Computed values

| Compound | Space group | Method | Mixing energy relative to In5GaP6 and In5GaAs6 in the Pm structure [meV per atom] |
|---|---|---|---|
| GaIn5As3P3 | No. 6 | DFT-LDA | 5.505 |